Calculated properties

Task: estimate the result of a mean-field microkinetic model on RPBE//rev-vdW-DF2 (worse than guessing on published processes) for three-reactant thermal ALD of nickel on the Ni(111) facet, with a Ni(CO)<sub>4</sub> dose, then a NH<sub>3</sub> dose, then a H<sub>2</sub> dose (doses: 10 Pa for 2 s then 100 Pa for 10 s then 100 Pa for 10 s, with 5 s purges) (remark: this model missed its lab check; the model has no sink for the precursor's carbon, so any that stays limits growth; unlimited, CVD-like growth from an endless supply of gas).
Answer: net Ni growth per cycle (100 °C) 740 atoms/nm², net Ni growth per cycle (200 °C) 80000 atoms/nm², net Ni growth per cycle (300 °C) 170000 atoms/nm² and net Ni growth per cycle (400 °C) 160000 atoms/nm²